{"formula": "zinc-blende GaAs", "sg": "F-43m", "case": "nearest-neighbor Sn_Ga–N_As pair, trigonal C_3v center, charge q = 0", "xc": "DFT (r2SCAN)", "mean N–Ga distance over 3 neighbors of the defect N atom in a 64-site cell with one k-point [angstrom]": 2.040, "total spin magnetic moment [μB]": 1}